{"formula": "monoclinic HfO2", "sg": "P21/c", "case": "vacancy of O next to a vacancy of O, on the O site with 4 Hf neighbours at a mean 2.20 Å and the O site with 4 Hf neighbours at a mean 2.20 Å, net spin 0 μB at charge -2 and 1 μB at charge -3", "xc": "DD-r2SCAN", "remark": "the spin is unsure; a lower electronic state was found; such values missed their lab check", "vertical absorption energy for exciting an electron from the defect at charge -3 to the conduction band [eV]": 1.05}